Calculated properties

According to DFT (PBEsol), hexagonal VMoN2 [P-6m2] has a volume per atom of 9.1 Å^3/atom.
At the PET-OMat-S (machine-learned potential) level, orthorhombic TiRuO4 [Cmmm] (-3% biaxial strain in the (100) plane) shows a volume per atom of 10.3 Å^3/atom.
According to DFT (PBE), cubic BaF2 [Fm-3m] has a lattice constant a of 6.272 Å, a crystallographic density Dx of 4.720 g cm⁻³ and an avg. NN distance rNN of 2.716 Å. When BaF2 (Fm-3m) is measured, a = 6.196 Å (cubic) and the density is 4.893 g/cm³ (CaF2 type).
According to DFT (PBE), orthorhombic FeB4 [Pnnm] (-1.5% biaxial strain in the (010) plane) has a density of states within about 0.2 eV of the Fermi energy of 0.304 states/eV per atom.